According to HSE, Li3Ag14GaBr18 (P31m) has a calculated E_g^dir of 2.20 eV. At the GGA-PBEsol level, GeO₂Sr (P2₁/m, no. 11) shows a calculated E_g^dir of 0.96 eV and a calculated band gap in the presence of spin-orbit coupling of 0.97 eV. According to HSE, ordered WSe₀.₅S₁.₅ (Pnma, no. 62) has a calculated E_g^dir of 2.06 eV and a calculated band gap in the presence of spin-orbit coupling of 1.64 eV. At the HSE level, Rb2LiGdH6 (Fm-3m) shows a calculated E_g^dir of 3.81 eV.